According to HSE, trigonal CuO (No. 156) (remark: doubtful: a missing or small moment may come from starting with too little spin, or none) has a calculated bandgap of 0.00 eV.
At the r2SCAN+D3(BJ) level, monoclinic HfS3 (No. 11) shows a calculated bandgap of 1.44 eV. As measured, it has an optical gap of 1.95 eV (ZrSe3 type, diffuse reflectance spectroscopy).
According to AM05, rhombohedral GeSi6C (No. 160) (uniaxially strained by +0.8% along [1-100]) has a calculated bandgap of 0.00 eV.
At the DFT-LDA level, orthorhombic Ge3SiO8 (No. 65) shows a calculated bandgap of 2.57 eV.
At the HSE level, cubic Ni3AgN (No. 221) shows a calculated bandgap of 0.00 eV.
At the HSE level, triclinic CaBr3 (No. 2) (fixed SrBr3 cell) shows a calculated bandgap of 2.74 eV.
At the r²SCAN level, rhombohedral CsCa2InCl6 (No. 146) shows a calculated bandgap of 4.39 eV.
According to GW (G0W0@PBE), Rb2InBiBr5Cl (P1) has a calculated bandgap of 3.05 eV.
According to DFT-LDA, trigonal Ba3HfSn2O9 (No. 164) has a calculated bandgap of 2.50 eV.
At the HSE06+D3 level, monoclinic HfTiZr2S6Se2 (No. 8) shows a calculated bandgap of 1.18 eV.
At the HSE level, rhombohedral CsIBr6 (No. 166) (fixed CsICl6 cell) shows a calculated bandgap of 1.59 eV.
According to HSEsol, Ga5AsSb4 (Imm2) has a calculated bandgap of 0.56 eV. In the lab, GaAs0.2Sb0.8 (alloy, F-43m) shows a band gap of 0.68 eV (polycrystal, 300 K, optical).